Calculated properties

With PET-OMat-S (machine-learned potential), we obtain for Ta2Nb2AsP7 (P1) a G$_{Hill}$ of 81.75 GPa, a Young's modulus (Voigt–Reuss–Hill average) of 204.1 GPa, a highest zone-center phonon frequency of the computed cell of 372.2 1/cm, an energy of mixing ΔE$_{mix}$ (reference states: TaNbAs$_{4}$ and TaNbP$_{4}$, both in space group Cm) of 5.264 meV/atom, a Hill-averaged Poisson ratio of 0.249 and a longitudinal wave velocity of the polycrystalline aggregate of 5.892 km s⁻¹.

With r2SCAN, we obtain for BiAlNi2Ti2 (I-42d) a G$_{Hill}$ of 73.54 GPa, a Young's modulus (Voigt–Reuss–Hill average) of 185.1 GPa, an elastic constant C$_{11}$ of 233.0 GPa, an elastic constant C$_{12}$ of 79.21 GPa and an elastic constant C$_{13}$ of 74.91 GPa.

Calculations on BaScIrO$_{6}$ (P312) with SevenNet-l3i5 (machine-learned potential) yield a G$_{Hill}$ of 26.08 GPa, a Young's modulus (Voigt–Reuss–Hill average) of 69.30 GPa, an elastic constant C$_{11}$ of 133.3 GPa, an elastic constant C$_{12}$ of 77.86 GPa, an elastic constant C$_{13}$ of 43.03 GPa and an elastic constant C$_{33}$ of 68.27 GPa.

Calculations on MgZnAgF$_{5}$ (Cmc2$_{1}$) with PET-MAD-S 1.6 (machine-learned potential) yield a G$_{Hill}$ of 24.88 GPa, a Young's modulus (Voigt–Reuss–Hill average) of 67.05 GPa, a highest zone-center phonon frequency of the computed cell of 515.2 1/cm, an energy of mixing ΔE$_{mix}$ (reference states: Mg$_{2}$AgF$_{5}$ and Zn$_{2}$AgF$_{5}$, both in space group Cmcm) of 2.164 meV/atom, a Hill-averaged Poisson ratio of 0.347 and a longitudinal wave velocity of the polycrystalline aggregate of 4.695 km s⁻¹.